Simulation summary

crystal  space group  system  theory  remark  result
CrNbW2N4  P3m1  biaxial ε_∥ = -2%, (0001) plane  CHGNet 0.3.0 (machine-learned potential)  -  energy relative to the unstrained cell 10.91 meV/atom; mean in-plane stress, positive in tension -8.181 GPa
CoFeBaAs2  I-4m2  biaxial ε_∥ = -2%, (001) plane  PET-OMat-S (machine-learned potential)  -  energy relative to the unstrained cell 3.447 meV/atom; mean in-plane stress, positive in tension -1.572 GPa
CoRuMoNb  Pmmm  +2.4% (001) biaxial strain, out-of-plane dimension fixed  DFT-PBEsol  doubtful  energy relative to the unstrained cell 27.65 meV/atom
diopside (calcium magnesium metasilicate)  -  biaxial ε_∥ = +1%, (001) plane  rigid-ion Morse (force field)  -  energy relative to the unstrained cell 1.293 meV/atom; mean in-plane stress, positive in tension 1.766 GPa
ordered Hf0.75Zr0.25O2  I-42m  biaxial ε_∥ = +1.2%, (100) plane  DFT-PBE  -  energy relative to the unstrained cell 3.146 meV/atom; mean in-plane stress, positive in tension 3.599 GPa
tetragonal strontium titanium oxide  -  biaxial ε_∥ = -0.75%, (001) plane  rigid-ion Morse (force field)  doubtful  energy relative to the unstrained cell 1.095 meV/atom; mean in-plane stress, positive in tension -1.976 GPa
barium monoferrite (Fe2BaS4)  -  under uniaxial strain of +2% in the [100] direction, other dimensions fixed  CHGNet 0.3.0 (machine-learned potential)  -  energy relative to the unstrained cell 0.591 meV/atom; uniaxial stress, positive in tension 0.428 GPa
NiRu  R-3m  biaxial ε_∥ = +2%, (0001) plane  SevenNet-0 (machine-learned potential)  -  energy relative to the unstrained cell 14.19 meV/atom; mean in-plane stress, positive in tension 8.762 GPa
3C-silicon carbide  -  biaxial ε_∥ = +1.5%, (110) plane  GFN1-xTB (tight binding)  -  energy relative to the unstrained cell 7.184 meV/atom; mean in-plane stress, positive in tension 6.668 GPa
CuC5N3H4S  P21  biaxial ε_∥ = +0.5%, (001) plane  PBE+D3(BJ)  -  energy relative to the unstrained cell 0.027 meV/atom; mean in-plane stress, positive in tension 0.197 GPa
PdPtGeSi  Pm  -3% uniaxial deformation along [100]  PET-OMat-S (machine-learned potential)  -  energy relative to the unstrained cell 3.673 meV/atom; uniaxial stress, positive in tension -2.507 GPa
Sn3SeTe2  C2/m  +0.8% uniaxial strain along [010]  PET-MAD-S 1.6 (machine-learned potential)  -  energy relative to the unstrained cell 0.262 meV/atom; uniaxial stress, positive in tension 0.328 GPa